WC gives MgAlGaO4 (space group Cmc21) (remark: doubtful: it includes the strain energy of another functional's geometry) a formation energy referenced to the Cmcm phases of MgAl2O4 and MgGa2O4 of 6.942 meV per atom.